{"compound": "Zr2N2O", "space_group": "I4/mmm", "method": "r²SCAN", "remark": "doubtful", "electron effective mass m* [m_0]": 0.37}
{"compound": "SnTe₃Tl₂", "space_group": "C2/m", "system": "+2.4% (001) biaxial strain", "method": "rev-vdW-DF2", "strain energy [meV per atom]": 5.179, "mean biaxial stress (tension positive) [GPa]": 0.926}
{"compound": "AlAsPTl", "space_group": "P3m1", "method": "HSE", "theoretical electronic band gap [eV]": 0.28}
{"compound": "Hf₃S₁₀Zr₂", "system": "ultrathin sheet, uniaxial ε = +1% along the shortest lattice translation", "method": "GGA-PBEsol", "reciprocal of the direction-averaged inverse hole effective mass [m_0]": 0.241, "strain energy [meV per atom]": 0.848, "uniaxial stress (tension positive) [N/m]": 0.773}
{"compound": "Hg₆MgSSeTe₆Zn", "space_group": "R3m", "system": "+1.5% (0001) biaxial strain", "method": "PET-OMat-S+D3(BJ) (machine-learned potential)", "strain energy [meV per atom]": 3.171, "mean biaxial stress (tension positive) [GPa]": 1.039}
{"compound": "WSSe", "space_group": "P2/m", "method": "rev-vdW-DF2", "volume per atom [Å3/atom]": 19.3}
{"compound": "Au", "space_group": "Im-3m", "method": "SCAN", "remark": "doubtful", "density of electronic states g(E) within roughly 0.2 eV on either side of the Fermi level [states/eV per atom]": 0.275}
{"compound": "In₂LaO₆Y", "space_group": "P3m1", "method": "mBJ", "theoretical lowest direct bandgap [eV]": 3.073}